First-principles data

We ran BEEF-vdW on Sc4CoZnAlGa [R-3m] (2 + 2 superlattice) and found that its theoretical E$_{gap}$ is 0.00 eV.
We ran SevenNet-0 (machine-learned potential) on GaPdNiBa [P2$_1$/m] (superlattice with 2/2 periodicity) and found that its arithmetic mean of the Voigt and Reuss shear moduli is 20.16 GPa, its VRH Young's modulus is 53.63 GPa, its ν$_{VRH}$ is 0.330, its longitudinal acoustic velocity (polycrystalline average) is 3.445 km/s, its transverse acoustic velocity v$_T$ in polycrystalline form is 1.735 km/s and its Debye temperature from elastic wave velocities is 203.5 K.
When BaSrFeRuO6 [F-43m] (1 + 1 superlattice) is calculated with RPA@r2SCAN (remark: not the ground state), the formation enthalpy is -2.12 eV atom⁻¹.
When Ti$_2$PbBaS$_6$ [P4/mmm] (superlattice with 2/2 periodicity) is calculated with TM (remark: doubtful: it includes the strain energy of another functional's geometry), the formation enthalpy is -1.35 eV atom⁻¹.